DFT results

| compound | space group | case | functional | remark | RPBE energy of H2 fragments coadsorbed on neighboring sites [eV] |
|---|---|---|---|---|---|
| alpha-BaZn2As2 | Pnma | (001) surface | RPBE | on (001), next to As, Ba and Zn | -0.01 |
| LaNi2As2 | P4/nmm, no. 129 | (112) slab | RPBE | on (112), next to La and Ni | 0.01 |